First-principles data

formula  symmetry  theory  result
Rh7Sr2P6  P-421m, No. 113  r2SCAN  Sr 4d projected DOS at the Fermi level (states/eV per Sr atom) 0.29; Rh 4d projected DOS at the Fermi level (states/eV per Rh atom) 0.58; P 3p projected DOS at the Fermi level (states/eV per P atom) 0.28
Bi2Co2Y7  Imm2, No. 44  r2SCAN  abs(m_spin) on Co (SOC) 1.36 Bohr magnetons
B20 cobalt monogermanide  -  r2SCAN  first-neighbor distance r(Co–Ge) 2.36 Å
La3GaSb  P21/m  r²SCAN+rVV10  Ga–Ga nearest-neighbor distance 2.68 Å; first-neighbor distance r(La–Ga) 3.16 Å; first-neighbor distance r(La–Sb) 3.28 Å
Cu2CaBS4  I-42m, No. 121  r2SCAN  average QTAIM atomic volume of Ca 13.1 Å3; average QTAIM atomic volume of Cu 13.2 Å3; average QTAIM atomic volume of B 3.5 Å3; average QTAIM atomic volume of S 22.6 Å3
Ta3Nb4W2  C2/m  r2SCAN  enthalpy of formation -0.03 eV per atom
AuAg2Pd9  P4/mmm, No. 123  r2SCAN  average QTAIM atomic volume of Pd 15.4 Å3; average QTAIM atomic volume of Ag 14.8 Å3; average QTAIM atomic volume of Au 17.1 Å3
C18H18S4  P21/c, No. 14  r²SCAN+rVV10  enthalpy of formation -0.01 eV per atom